Formula & Symmetry & System & Method & Remark & Zero-phonon line (ZPL) for electron capture at q = +2 [eV] & Lattice reorganization energy λ (e⁻ capture, initial q = +2) [eV] & Average phonon energy ⟨ħω⟩ for electron trapping at a defect of charge +2 [meV] & Lower bound on the HR factor for electron capture at charge +2 & Classical nonradiative multiphonon (NMP) barrier for electron capture in charge state +2 [eV] & Free-to-bound emission peak (radiative electron capture, initial q = +2) [eV] \\
\hline
BaMg$_5$As$_4$ & P$\bar{3}$m1 & $\mathrm{V_{As}}$, Wyckoff position 2d (1/3, 2/3, 0.39) & r2SCAN with HSE06 band edges & further charges may be stable & 1.06 & 0.43 & 24 & 17.8 & 0.23 & 0.63 \\